First-principles data

We ran ωB97M-V/C-PCM//B3LYP-D4 on SiGe oxide etching by OH⁻(aq) (cluster SiF3-OGe(OH)3, Si-O bond broken) (3 further explicit waters, etchant at 1 mol/L, associative path) (remark: this method missed its lab check; the change with temperature is unreliable) and found that its log10 of the per-bond transition state theory rate in s⁻¹ at 80 °C in 1 M etchant is 2.3. When the aqueous cleavage of the Si-O bond of SiF3-OSi(CH3)3 (a cluster model of a silylated oxide or low-k film) by F⁻ (3 further explicit waters, etchant at 1 mol/L, associative path) is calculated with ωB97M-V/C-PCM//B3LYP-D4 (remark: this method missed its lab check; the change with temperature is unreliable), the log10 of the per-bond transition state theory rate in s⁻¹ at 80 °C in 1 M etchant is 4.8.